At the r2SCAN on r2SCAN+rVV10 geometries level, a surface Ru atom (bonded to O and 9 Ru, and to Br of the adsorbate; 1.1 Å below the adsorbate-free surface's top heavy atom; one of 2 alike) beside intact adsorbed TiBr4 on Ru(0001)-p(2×2)-O (θ = 1/4, hcp sites) (surface concentration Γ = 0.99 nm⁻²) (remark: partly dissociated, with a bond stretched by over 18%; at best metastable, as a reacted form is lower; a bond of the surface opens) shows a Bader charge on Ru in the ground state of 0.29 e and a final-state partial charge on Ru from Bader analysis, including the charge of the core hole of -0.02 e.